When the Pd atom at the [1-100]-axis symmetric tilt grain boundary on the (11-21) plane of hcp Ru (solute at the Ru site with the most free volume, 1 atom per 0.84 nm²) is calculated with r2SCAN meta-GGA (remark: this method missed its lab check), the segregation energy relative to a substitutional site in bulk Ru (negative = favorable segregation) is -0.27 eV.